Calculated properties

## ZrWC2 [P-6m2]
PBEsol results
cell volume per atom: 11.6 Å³ per atom